According to r2SCAN+rVV10, C10H14LiN5O3 [P-1] has a formation energy of -0.19 eV per atom.
According to r2SCAN+rVV10, CsCdInBr4 [P2_1/m] has a volume of 35.5 Å³ per atom.
At the r2SCAN level, BaSr2Np3N8 [R3m] shows an electron density of states mass of 4.2 m_e, an effective density of conduction states at 300 K of 2.1e+20 per cm³, a distance to the next conduction band of its spin of 0.00 eV, a distance to the conduction bottom of the other spin of 0.18 eV, a hole mass of 24 m_e and a hole density of states mass of 13 m_e.
At the r2SCAN level, HoAlGe [Cmcm] (remark: metallic, and in good metals electrons carry most of the heat) shows a bulk over shear modulus of 1.43, a longitudinal sound speed of 4.88 km/s, a transverse sound speed of 2.93 km/s, a mean sound speed of 3.25 km/s, a Debye temperature of 357 K and a minimum lattice thermal conductivity of 0.82 W/(m K).
According to r2SCAN, Mg3Pd4Pt3P2 [Cmmm] has a formation energy of -0.66 eV per atom.
At the r2SCAN level, HfCoGe [Pnma] shows a nearest neighbours (Co–Ge) of 2.37 Å and a nearest neighbours (Hf–Co) of 2.75 Å.
According to r2SCAN, La3CoAlS7 [P6_3] has a magnetic moment of 0.00 μB per atom.
According to r2SCAN+rVV10, BiGe4Te5 [Immm] has an electrons per atom (filled shells, Bi 6s) of 1.9, a band centre from the Fermi level (filled shells, Bi 6s) of -11.48 eV, an electrons per atom (filled shells, Bi 6p) of 2.8, a band centre from the Fermi level (filled shells, Bi 6p) of -3.88 eV, an electrons per atom (filled shells, Ge 4s) of 1.9 and a band centre from the Fermi level (filled shells, Ge 4s) of -7.95 eV.